Calculated properties

We ran r2SCAN+rVV10 on fluorinated TiO2(anatase)(101), 5.2 terminal / 5.2 bridging F per nm², with 1.7 O per nm² replaced by 2 F each (1.16 nm² cell) (remark: a rebuilt layer, which a real surface needn't reach) and found that its mean Bader charge (added F bonded to 2 Ti) is -0.70 e and its mean F-Ti bond length (added F bonded to 2 Ti) is 1.977 Å.